DFT results

At the PET-OMat-S (machine-learned potential) level, Zr4RuRh (P4/mmm) shows a bulk modulus of 132 GPa. According to DFT-PBEsol, MnPtFe6 (P-6m2) (remark: doubtful) has a bulk modulus of 230 GPa. According to PET-MAD-S 1.6 (machine-learned potential), BeCd3Se4 (R3m, rhombohedral) has a bulk modulus of 52 GPa. According to DFT (LDA), Pb2ZrO2Se2 (I4/mmm) has a bulk modulus of 99 GPa. At the DFT-PBEsol level, PbGeSi4N8 (I-4, tetragonal) shows a bulk modulus of 213 GPa. According to PET-OMat-S (machine-learned potential), NbHf3CN3 (Amm2, orthorhombic) has a bulk modulus of 253 GPa. According to PET-OMat-S (machine-learned potential), Pd5Pt2Mn3 (P4/mmm, tetragonal) has a bulk modulus of 91 GPa. At the PET-OMat-S+D3(BJ) (machine-learned potential) level, Ga3AlAs3Sb (R3m) shows a bulk modulus of 62 GPa. According to MACE-MPA-0 (machine-learned potential), ZrSn2O6 (P-31m) has a bulk modulus of 179 GPa. According to SevenNet-l3i5 (machine-learned potential), H4Pb2CuO4I2 (P4mm, tetragonal) has a bulk modulus of 25 GPa. At the DFT-PBEsol level, Sn4Au2Ni (R-3m, rhombohedral) shows a bulk modulus of 90 GPa. At the PET-OMAD-S (machine-learned potential) level, CdMg4S3Te2 (Imm2) shows a bulk modulus of 46 GPa. According to PET-OMat-S+D3(BJ) (machine-learned potential), Al4GaAs2Sb3 (I-4m2, tetragonal) has a bulk modulus of 59 GPa. According to SevenNet-0 (machine-learned potential), TiNb4TaC3 (Cm, monoclinic) has a bulk modulus of 203 GPa. At the DFT-PBEsol level, Sn4AgCo2 (R-3m, rhombohedral) shows a bulk modulus of 103 GPa. At the PET-OMat-S (machine-learned potential) level, LaSr4Ba (Amm2, orthorhombic) shows a bulk modulus of 12 GPa.